Simulation summary

According to LAK on r²SCAN geometries, an O atom (bonded to 1 In, 1 Ga and 1 Zn at 1.84 to 2.12 Å) in amorphous multicomponent oxide with In, Ga and Zn cations in a mole ratio of 1:1:2 (defect-free, quenched sample 3) (remark: such values missed their lab check; a learned potential made the glass) has a ¹⁷O NMR quadrupolar coupling parameter C_Q of 3.43 MHz. At the LAK on r²SCAN geometries level, an O atom (bonded to 1 In and 2 Zn at 1.91 to 2.11 Å) in low-density amorphous structure of InGaZnO₄ at 5.24 grams per cubic centimetre (defect-free, quenched sample 3) (remark: such values missed their lab check; a learned potential made the glass) shows a ¹⁷O NMR quadrupolar coupling parameter C_Q of 1.74 MHz. According to r2SCAN, an O atom (bonded to 2 In and 1 Ga at 1.84 to 2.17 Å) in amorphous multicomponent oxide with In, Ga and Zn cations in a mole ratio of 2:1:1 (defect-free, quenched sample 7) (remark: such values missed their lab check; a learned potential made the glass; the sign means little, as η is near 1) has a ¹⁷O NMR quadrupolar coupling parameter C_Q of -4.65 MHz and an electric field gradient asymmetry parameter of 0.93. According to LAK on r²SCAN geometries, an O atom (bonded to 2 Ga and 1 Zn; 3.91 Å from the defect) at an O vacancy holding one H (charge -1; as H on metal; the missing O was bonded to 1 Ga and 3 Zn; nearest metals Ga at 1.6 Å, Zn at 1.6 Å, Ga at 2.0 Å, Ga at 3.2 Å and Ga at 3.3 Å) in amorphous In-Ga-Zn oxide (In:Ga:Zn = 1:3:2) (remark: such values missed their lab check; a learned potential made the glass; it may ionize in a larger cell; metals trap two of the electrons, and in HSE06 such forms are almost never as stable as charge +1) has a ¹⁷O NMR quadrupolar coupling parameter C_Q of 5.58 MHz. According to HSE06 on r²SCAN geometries, an O atom (bonded to 1 In and 2 Ga; 3.04 Å from the defect) at interstitial H (charge -1; as a hydroxyl; nearest metals Ga at 2.4 Å, Ga at 2.4 Å, In at 2.5 Å, In at 2.6 Å and Ga at 3.0 Å) in amorphous indium gallium oxide with an atomic In:Ga ratio of 1:5 (remark: such values missed their lab check; a learned potential made the glass; metals trap two of the electrons, and in HSE06 such forms are almost never as stable as charge +1) has a ¹⁷O NMR quadrupolar coupling parameter C_Q of 6.35 MHz. According to HSE06 on r²SCAN geometries, an O atom (bonded to 4 In; 2.66 Å from the defect) at an O vacancy (charge +2; the missing O was bonded to 4 In; nearest metals In at 2.3 Å, In at 2.5 Å, In at 2.5 Å, In at 2.6 Å and In at 3.1 Å) in am-In₂O₃ (remark: such values missed their lab check; a learned potential made the glass) has a ¹⁷O NMR quadrupolar coupling parameter C_Q of -3.26 MHz. According to HSE06 on r²SCAN geometries, an O atom (bonded to 3 In; 3.50 Å from the defect) at an O vacancy (charge 0; the missing O was bonded to 2 In and 1 Ga; nearest metals In at 1.6 Å, In at 1.8 Å, Ga at 2.8 Å, In at 3.2 Å and In at 3.9 Å) in amorphous In-Ga-Zn oxide (In:Ga:Zn = 4:1:1) (remark: such values missed their lab check; a learned potential made the glass; includes a lasting rearrangement of the glass) has a ¹⁷O NMR quadrupolar coupling parameter C_Q of 5.93 MHz. According to r2SCAN, an O atom (bonded to 1 In and 3 Zn at 1.92 to 2.16 Å) in amorphous multicomponent oxide with In, Ga and Zn cations in a mole ratio of 4:2:3 (defect-free, quenched sample 6) (remark: such values missed their lab check; a learned potential made the glass; the sign means little, as η is near 1) has a ¹⁷O NMR quadrupolar coupling parameter C_Q of -1.84 MHz and an electric field gradient asymmetry parameter of 0.96. According to LAK on r²SCAN geometries, an O atom (bonded to 3 Ga; 3.82 Å from the defect) at an O vacancy (charge +2; the missing O was bonded to 3 Ga; nearest metals Ga at 2.2 Å, Ga at 2.4 Å, Ga at 2.7 Å, Ga at 3.4 Å and Ga at 3.5 Å) in am-Ga₂O₃ (remark: such values missed their lab check; a learned potential made the glass) has a ¹⁷O NMR quadrupolar coupling parameter C_Q of 4.84 MHz.